| compound | symmetry | method | remark | hole mass (harmonic mean over directions) [m_e] |
|---|---|---|---|---|
| Au$_2$GeS$_3$ | No. 9 | optB88-vdW | - | 0.401 |
| Ca2BiSbO6 | R-3 | mBEEF | - | 1.511 |
| KAu$_2$PSe$_4$ | No. 23 | PBEsol | - | 0.389 |
| SrPbO2 | Pmc21 | mBJ | - | 0.462 |
| BaBiSbO$_6$ | No. 149 | PBEsol | doubtful | 4.361 |
| Mg$_2$Cd$_3$ZnSe$_6$ | No. 21 | GLLB-SC | - | 0.404 |
| NaLi$_2$AuI$_4$ | No. 121 | mBEEF | doubtful | 1.373 |
| Na2SrPbI6 | R3 | TASK | - | 2.173 |
| MgCdZn$_2$O$_4$ | No. 65 | N12 | doubtful | 0.891 |
| Ga$_2$BP$_3$ | No. 44 | r²SCAN | - | 0.245 |
| ScAl$_4$As$_5$ | No. 82 | TASK | - | 0.655 |
| Ag$_2$HfI$_6$ | No. 148 | PBEsol | - | 0.769 |